Computed values

compound, space group, system, theory, remark, result
ordered Cd0.125Zn0.875S, "Pm, No. 6", "In replacing Zn (site 4 of 7), substitution level 1/14", HSE06 hybrid DFT, -, calculated widest gap near the Fermi level 2.208 eV; calculated gap between filled and empty levels 0.000 eV
AlCu, P21/m, "(010) surface, 11.9 Å film", DFT-LDA, -, work function 4.9 eV
AlGa5InSb7, "Cm, No. 8", short dopant–dopant distance, mBEEF, doubtful: it includes the strain energy of another functional's geometry, interaction energy of the pair (negative for attraction) -0.026 eV
ordered Rb0.5Li0.5Br (100), "P4/nmm, No. 129", slab thickness = 10.0 Å, HISS, -, calculated smallest direct gap 5.939 eV
GdPdIn, P31m, "neutral In vacancy, 27-atom cell", TASK, -, density of states within about 0.4 eV of the Fermi level 0.500 states/eV per atom; spin polarisation near the Fermi level 1.44 %; net spin moment of the cell 68.19 μB; largest spin moment on one atom 6.923 μB
BaNiSi (100), "P4/nmm, No. 129", slab thickness = 4.0 Å, r2SCAN meta-GGA, -, surface energy 0.8 J/m2
CdSe2Te2Zn3, "P3m1, No. 156", -, DFT-LDA, doubtful: it includes the strain energy of another functional's geometry, formation energy -0.5 eV/atom
CdSe, "Fm-3m, No. 225", "Mg replacing Cd, substitution level 1/27", r2SCAN meta-GGA, -, lattice constant a 5.680 Å; mean distance from the doped site to its 6 nearest neighbours 2.794 Å; change in volume per atom -0.327 %
Co2Ga5Sr (100), "Immm, No. 71", slab thickness = 9.9 Å, DFT (PBEsol), -, surface energy 1.3 J/m2
Mg3ZnO4, C2/c, "Cu substituting for Zn, 1 in 4", DD-PBE0, doubtful, calculated widest gap near the Fermi level 4.654 eV
Cl6MgV2, "C2/m, No. 12", -, HSE06+D3(BJ), not the ground state, calculated widest gap near the Fermi level 4.084 eV; calculated gap between filled and empty levels 4.084 eV; largest spin moment on one atom 2.640 μB
CoFe6, "I4/mmm, No. 139", -, r2SCAN meta-GGA, -, net magnetic moment 2.5 μB/atom